DFT results

ZrF4 (β polymorph), (100) surface, reaction ZrBr4* → Zr vacancy + ZrBr4(g) at a top Zr atom (originally bonded to 6 F), 1.54 nm² slab cell by rev-vdW-DF2//r²SCAN+rVV10 (remark: not checked against measurements; a state may be metastable) → desorption energy of the volatile etch product 1.10 eV
CH2NH2 on Ni/Si-terminated NiSi(111) by r²SCAN+rVV10//rev-vdW-DF2 (remark: the same calculation in rev-vdW-DF2 missed its lab check) → formation energy relative to CH4(g), NH3(g) and H2(g) -0.11 eV